{"formula": "Na2SO", "sg": "P31m", "xc": "LDA", "mean electron effective mass [electron masses]": 0.46}
{"formula": "AsTaF8", "sg": "Cmmm", "case": "at 1.5 GPa", "xc": "PBE+D3(BJ)", "remark": "doubtful", "mean electron effective mass [electron masses]": 1.26}
{"formula": "Mg3Zn2O5", "sg": "R-3m, no. 166", "xc": "PBE", "mean electron effective mass [electron masses]": 0.31}
{"formula": "HfSi2N4", "sg": "R3m, no. 160", "case": "(11-20) in-plane biaxial strain of -3%", "xc": "PBE", "mean electron effective mass [electron masses]": 0.47}
{"formula": "delafossite CuRhO2", "sg": "R-3m, no. 166", "case": "+2.25% shear deformation between [0001] and [1-100]", "xc": "r2SCAN", "remark": "doubtful", "mean electron effective mass [electron masses]": 0.56}
{"formula": "Ga2Al2PSb3", "sg": "P-4m2, no. 115", "xc": "PBE", "mean electron effective mass [electron masses]": 0.17}
{"formula": "Na2CuSi2O6", "sg": "P21/c, no. 14", "xc": "PBE+U+D3(BJ)", "remark": "doubtful", "mean electron effective mass [electron masses]": 7.32}
{"formula": "HfWO5", "sg": "I4mm", "xc": "PBE", "mean electron effective mass [electron masses]": 0.46}
{"formula": "orthorhombic strontium hydride", "case": "(001) in-plane biaxial strain of -3.6%", "xc": "RPBE", "mean electron effective mass [electron masses]": 0.59}
{"formula": "AgBiAsI", "sg": "R3m, no. 160", "xc": "r2SCAN+D4", "mean electron effective mass [electron masses]": 0.25}
{"formula": "HfZr3O8", "sg": "C222", "case": "-1.5% biaxial strain in the (100) plane", "xc": "LDA", "mean electron effective mass [electron masses]": 0.58}
{"formula": "W4Se5Te3", "sg": "Cm", "case": "+5.4% shear strain between [100] and [010]", "xc": "PBE", "remark": "doubtful", "mean electron effective mass [electron masses]": 0.44}